Simulation summary

r2SCAN meta-GGA gives calcite-type ScBO3 a calculated smallest valence-to-conduction band gap at the same k-point of 4.757 eV.